Crystal & Space group & System & Theory & Remark & Result \\
\hline
clean MgO(100) & - & ligand transfer O* + PCl3 → O-PCl2* + Cl*, which hands Cl to a top Mg atom (originally bonded to 5 O), 1.41 nm² surface cell & r2SCAN+rVV10 & not checked against measurements; a higher saddle may lie on the way; the saddle covers only a later part of the step; the saddle may be that of another motion & intrinsic activation energy (relative to the adsorbed reactant) 0.55 eV; transition-state energy relative to the separated reactants -1.04 eV \\
amorphous GaZnO_x (Ga/Zn = 1/2) & - & Zn atom (bonded to 4 O; to 5 O without the defect; 3.40 Å from the defect) at an O vacancy holding one H (charge -1; as H on metal; the missing O was bonded to 1 Ga and 3 Zn; nearest metals Zn at 1.8 Å, Zn at 1.9 Å, Ga at 2.3 Å, Zn at 2.4 Å and Zn at 3.3 Å) & LAK on r2SCAN geometries & such values missed their lab check; a learned potential made the glass; metals trap two of the electrons, and in HSE06 such forms are almost never as stable as charge +1; includes a lasting rearrangement of the glass; the sign means little, as η is near 1 & ⁶⁷Zn quadrupole coupling C_Q (eQV_zz/h) 26.5 MHz \\
pristine NiSi(010) in the Pnma setting with b as the smallest lattice parameter & - & Cl atom (in Cl3Nb; bonded to Nb, and to Ni of the surface) of reacted NbCl5 (split into Cl3Nb (on Ni and Si), Cl (on Si) and Cl (on Ni and Si)), 0.89 nm⁻² coverage & PBEsol ΔSCF on r2SCAN+rVV10 geometries & its lab check passed, but had no case like this; the thin slab distorts; the surface is metastable, as it has a lower form; other products may be lower & Cl 2p3/2 core-level binding energy relative to E$_{F}$ (calibrated against one experimental peak) 198.35 eV \\
α-alumina & R$\bar{3}$c, #167 & ($\mathrm{v_{Al}}$ + $\mathrm{C_{Al}}$) complex, charge +1, spin 3/2, about C1 symmetry, nucleus: C with 3 O at 1.28 to 1.29 Å, part of the defect, 6.88 Å from the atom with the most spin & HSE06 & a state with opposed spins is lower; the ground state is unsure & smallest-magnitude principal component of the carbon-13 HFC tensor -0.11 MHz; ¹³C hyperfine tensor eigenvalue with the second-largest absolute value -0.44 MHz; largest-magnitude principal value of the ¹³C hyperfine tensor 0.58 MHz; core polarisation term of the ¹³C isotropic HFCC 0.00 MHz \\
bilayer of PtSSe (S-Pt-Se from the bottom) on PtSSe (Se-Pt-S from the bottom) in AcB AcB stacking & - & registry given bottom first, anions in caps & LDA & not checked against measurements & valence band maximum with respect to the top-surface vacuum level -4.824 eV; conduction band edge E$_{c}$ relative to the vacuum level on the upper side -4.577 eV \\
CaNiIn$_{4}$ & Cmcm, #63 & - & RPBE + Boltzmann transport & the same calculation in r2SCAN missed its lab check & a-axis phonon-limited resistivity at 673 K 30.0 μΩ-cm; ρ$_{b}$(673 K), phonon-limited 52.5 μΩ-cm; c-axis phonon-limited resistivity at 673 K 42.2 μΩ-cm; average electrical resistivity over crystal directions at 673 K, phonon scattering only 39.4 μΩ-cm \\
α-cristobalite SiO2(101) with 4.9 single silanols per nm² & - & reaction In-O-H* + Zr(NMe2)4 → In-O-Zr(NMe2)3* + HNMe2 (next cycle's ligand exchange; following O-H* + InMe3 → O-InMe2* + CH4 and then O-InMe2* + H2O → O-InMe(OH)* + CH4 and then O-InMe(OH)* + H2O → O-In(OH)2* + CH4; the grafted In is bonded to one O and one OH of the surface), 1.63 nm² cell & rev-vdW-DF2//r2SCAN+rVV10 & not checked against measurements; the starting surface has a lower form & energy change on reactant adsorption (adsorbed minus separated) -2.06 eV; overall reaction energy ΔE (isolated reactants → isolated products) -1.36 eV; final-state energy with the by-product desorbed, referenced to the isolated reactants (best site found) -1.65 eV; energy change on going from infinitely separated reactants to surface-bound products, before any desorb -2.71 eV; E$_{des}$ of the gas-phase product 1.35 eV \\
alpha-germanium & - & ($\mathrm{Ga_{Ge}}$ + $\mathrm{Ga_{Ge}}$) complex, spin state with total moment 1 μB for defect charge -1 and 0 μB for defect charge -2 & HISS & the pair isn't bound at some charges & mass-weighted displacement ΔQ between charge states -1 and -2 2.05 amu^½ Å; ΔR$_{max}$ between charge states -1 and -2 0.10 angstrom \\
dimolybdenum carbide & Pbcn, #60 & $\mathrm{K_{Mo}}$ center & r²SCAN & - & net Bader charge of potassium 0.53 e; atomic magnetic moment of potassium 0 μ_B; V$_{rel}$ 9.6 Å^3; closest K-C contact 2.35 angstrom; closest K-Mo contact 2.83 angstrom \\
OsAl & Pm$\bar{3}$m, #221 & interstitial P diffusion & PBEsol + harmonic transition-state theory on rescaled r2SCAN geometries and vibrations & not checked against measurements; most of the impurity would be trapped at vacancies, so a measured diffusivity would be lower & base-10 logarithm of the diffusivity D (m²/s) at 100 °C -12.6; base-10 logarithm of the diffusivity D (m²/s) at 400 °C -9.7; base-10 logarithm of the diffusivity D (m²/s) at 800 °C -8.3; Arrhenius activation energy E$_{a}$ of diffusion at 400 °C 0.48 eV; log10 of the diffusion pre-exponential factor D$_{0}$ (m²/s) at 400 °C -6.1 \\
Mo(110) with no preadsorbed species & - & band of the umbrella of CH3 bonded to C (the higher in wavenumber of 2 such; 2 modes per cell) at the reacting site after the step Ru(dmbd)(CO)3 → Ru(dmbd)(CO)2* + CO* (dmbd = 2,3-dimethylbutadiene), cell area 1.1 nm² & PBEsol & such values missed their lab check in r2SCAN+rVV10; the product may have lower forms & intensity-weighted mean harmonic frequency 1341 1/cm \\
transfer of one chlorine atom from Al(CH$_{3}$)$_{2}$Cl* to the surface, leaving Al(CH$_{3}$)$_{2}$*, on F-modified RhAl(110) (Al/Rh-terminated, 11.9 preadsorbed F/nm²) & - & surface cell area 1.01 nm² & harmonic transition-state theory on RPBE//rev-vdW-DF2 & the layer has a lower arrangement that the search missed; the surface itself rearranges; may include a further rebuilding of the surface; any barrier to entering the layer is left out; may be too fast, as any rise to the separated fragments isn't counted & log10(reaction probability per collision from the gas) at 300 °C, site blocking by the layer ignored -6.4 \\
m-ZrO$_{2}$($\bar{1}$11) fluorinated to 18.0 F per nm² & - & reaction Zr* + 4 F* + 2 PMe3(g) → Zr vacancy + ZrF4(PMe3)2(g) at a top Zr atom (originally bonded to 6 F; already out on the surface, 6.4 Å from its lattice site), for a reconstructed variant of the surface, lateral cell area 1.33 nm² & RPBE//r2SCAN+rVV10 & not checked against measurements; the surface has many rebuilt forms, and lower ones may exist; the surface is metastable, as it has a lower form & overall reaction energy per removed atom 0.25 eV \\
hydroxylated monoclinic ZrO2(-111), with 2.3 terminal OH, 2.3 bridging OH and 2.3 H2O per nm² & - & reaction O-H* + AlCl3 → O-AlCl2* + HCl (first ligand exchange), 1.33 nm² cell & transition-state theory on HSE06-D3(BJ)//r2SCAN+rVV10 & r2SCAN+rVV10 missed its lab check on barriers; a higher saddle may lie on the way; other bonds change too; the products lie above the transition state & log10 of the first-order rate constant in s⁻¹ for barrier crossing from the adsorbed state at 100 °C -2.9; log10 of the first-order rate constant in s⁻¹ for barrier crossing from the adsorbed state at 200 °C 0.3; log10 of the first-order rate constant in s⁻¹ for barrier crossing from the adsorbed state at 300 °C 2.5; log10 of the first-order rate constant in s⁻¹ for barrier crossing from the adsorbed state at 400 °C 4.0 \\
clean TiN(100) & - & Ga atom (in C2H6Ga; bonded to 2 C, and to N and Ti of the surface) of the adsorbed product of the step GaMe3 → GaMe2* + Me*, 0.86 nm⁻² coverage & r2SCAN+rVV10 & the program warned about the relaxation's electronic state; the product may have lower forms & bond distance R(Ga–C) 2.03 angstrom; adsorbate–surface Ga–N bond length 2.14 angstrom; adsorbate–surface Ga–Ti bond length 2.60 angstrom; vertical position with respect to the top non-H surface atom prior to adsorption 2.0 angstrom \\
ferroelectric LiTaO3 & R3c & Fe on Ta's site & r2SCAN with HSE06 band edges & a further charge may be stable; this method missed its lab check & lower end of the stable charge-state range -3 e \\